Formula, Case, Theory, Remark, Result
Br/Al(111) at a coverage of 4.8 atoms/nm², "recoil ejection of Br from the surface, kick along the outward normal to the Br atom, which has 1 Br-Al bond to the surface and is outermost, 0.83 nm² cell at 0 K, one trajectory after a recoil of 3.912 eV, the departing fragment being the kicked atoms with any ligands that hung on them, less any that have broken away", r²SCAN molecular dynamics, -, spin moment integrated in the departing fragment's atomic spheres at 194 fs 0.09 Bohr magnetons; spin moment integrated in the departing fragment's atomic spheres at 271.92 fs 0.06 Bohr magnetons
"amorphous HfO2 initially with 6.7 OH per nm², after 6.7 per nm² of the OH were replaced with F", "recoil ejection of HfF from the surface, E_recoil = 16.91 eV applied to HfF as a whole along the outward surface normal, 2 Hf-O and 3 Hf-F surface bonds, Hf 1.90 Å below the topmost atom, 1.19 nm² cell, 0 K, single trajectory, desorbing fragment = kicked atoms and any ligands dragged along, minus those lost", r²SCAN molecular dynamics, a learned potential made the glass, spin moment integrated in the departing fragment's atomic spheres at 14.26 fs 0.00 Bohr magnetons; spin moment integrated in the departing fragment's atomic spheres at 26.52 fs 0.00 Bohr magnetons; spin moment integrated in the departing fragment's atomic spheres at 42.92 fs 0.00 Bohr magnetons; spin moment integrated in the departing fragment's atomic spheres at 66.58 fs 0.00 Bohr magnetons; spin moment integrated in the departing fragment's atomic spheres at 95.23 fs 0.00 Bohr magnetons; spin moment integrated in the departing fragment's atomic spheres at 133.89 fs 0.00 Bohr magnetons
β-Si3N4(0001) with 6.0 F per nm² and 6.0 NH per nm², "recoil ejection of SiF from the surface, SiF given 21.86 eV along the outward surface normal as one unit, bound by 3 Si-N bonds, Si 1.28 Å beneath the top atom, 1.50 nm² cell, T = 0 K, one MD run, leaving fragment counted as the kicked atoms and any ligands that stayed on them, without those that detached", r²SCAN molecular dynamics, -, spin moment integrated in the departing fragment's atomic spheres at 76.17 fs 0.17 Bohr magnetons; spin moment integrated in the departing fragment's atomic spheres at 119.61 fs 0.02 Bohr magnetons